{"formula": "Ba3Tc2O7", "sg": "#139", "xc": "r2SCAN", "density ρ [g/cm^3]": 6.85, "E_hull (compound itself excluded from the hull) [meV atom⁻¹]": -5, "energy of cohesion [eV/atom]": 5.72}
{"formula": "yttrium dititanate", "sg": "#12", "lab value": "Y2Ti2O7 (Fd-3m): formation enthalpy -3874 kJ/mol (298 K)", "xc": "the RPA on formation and cohesion (on r2SCAN's orbitals)", "remark": "from hcp Ti", "E_f (RPA) [eV/atom]": -3.54}